Simulation summary

Pb4SSeTe2 (space group R-3m, rhombohedral) was studied in r2SCAN+rVV10, where its formation energy equals -0.56 eV atom⁻¹.